Simulation summary

formula & system & functional & remark & mean length of the stretching bonds [Å] \\
\hline
α-cristobalite SiO2(101) slab bearing 4.9 single silanols (≡Si-OH) per square nanometer of surface & band of the antisymmetric Ir-C stretch of CH bonded to two C and Ir (mixed with the skeletal bend at CH bonded to two C and Ir; rock of CH2 bonded to two C; the higher in wavenumber of 2 such; 2 modes per cell) at the reacting site after the step O-H* + Ir(EtCp)(cod) → O-Ir(cod)* + EtCpH (cod = 1,5-cyclooctadiene), 1.6 nm² cell & DFT (PBEsol) & another conformer than in r2SCAN+rVV10; the product may have lower forms & 2.066 \\
hydroxylated α-Al2O3(0001), with 15.3 bridging OH per nm² & band of the O-H stretch of weakly hydrogen-bonded OH bonded to two Al (the higher in wavenumber of 2 such; one mode per cell) at the reacting site before the step O-H* + O-SiMe2(NMe2)* → (O)2SiMe2* + HNMe2 (earlier: SiMe2(NMe2)2 binds at O-H and loses NMe2 as HNMe2), 1.4 nm² cell & rev-vdW-DF2 & - & 0.966 \\